DFT results

Compound	Space group	Method	Formation energy per atom [eV/atom]
In2GaAlP4	R3m	r2SCAN	-0.5